DFT results

Compound; Space group; Method; Result
TaMnAl; R-3m; DFT-r2SCAN; "average Bader volume per Ta atom 17.5 Å^3; average Bader volume per Mn atom 14.5 Å^3; average Bader volume per Al atom 12.4 Å^3"
Y2Mg2Pd3; C2/m; DFT-r2SCAN; "average Bader volume per Y atom 16.6 Å^3; average Bader volume per Mg atom 11.0 Å^3; average Bader volume per Pd atom 30.3 Å^3"
SmCrS₃; Pnma; DFT-r2SCAN; "average Bader volume per Sm atom 16.9 Å^3; average Bader volume per Cr atom 9.6 Å^3; average Bader volume per S atom 22.4 Å^3"
AgPu₄O₁₂; P1̄; r2SCAN+U; "average Bader volume per Ag atom 15.1 Å^3; average Bader volume per Pu atom 15.7 Å^3; average Bader volume per O atom 15.9 Å^3"